1. Sn7Ge2Si5 (space group Imm2), Al_Sn defect (site 6 of 7), 1 of 14 replaced: r2SCAN+SOC (remark: doubtful: it includes the strain energy of another functional's geometry) substitution energy -0.09 eV
2. chalcopyrite CuGaS2 (space group I-42d), Ge substituting for S, 1 in 16: PBEsol substitution energy 2.51 eV
3. L12 Ag3In, Ga_In defect, 1 of 8 replaced: r2SCAN substitution energy 0.31 eV
4. Sr-Pd-Cu-Sn compound Sr2PdCu3Sn4 (space group C222), Zr_Sr defect, 1 of 6 replaced: PET-OMAD-S (machine-learned potential) substitution energy 1.60 eV
5. HfZrAsP (space group P-6m2), S_P defect, 1 of 8 replaced: r2SCAN+SOC (remark: doubtful: it includes the strain energy of another functional's geometry) substitution energy -0.11 eV
6. Sc-Ni-Ga compound Sc3Ni2Ga (space group P4/mmm), Mn_Ni defect, 1 of 8 replaced: HSE06 substitution energy 2.36 eV
7. InGa3Se3S (space group R3m), Cd_Ga defect (next to 1 Ga and 3 S), 1 of 12 replaced: N12 (remark: doubtful: it includes the strain energy of another functional's geometry) substitution energy 0.96 eV
8. hexagonal WSi2 (space group P6222), Cd substituting for Si, 1 in 18: PBEsol substitution energy 2.08 eV
9. titanium lead oxide Ti6Pb2O (space group P-3m1), Bi_Pb defect, 1 of 6 replaced: r2SCAN substitution energy 0.02 eV
10. rhombohedral barium bismuth oxide (space group R-3), Au_Bi defect (site 2 of 2), 1 of 6 replaced: r2SCAN+rVV10 substitution energy 3.26 eV
11. Ba2AuO2Cl (space group R-3m), Se_Cl defect, 1 of 7 replaced: r2SCAN+D3(BJ)-ATM substitution energy 3.01 eV
12. scheelite-type barium molybdate(VI) (space group I4_1/a), Na_Ba defect, 1 of 4 replaced: PBEsol substitution energy 5.82 eV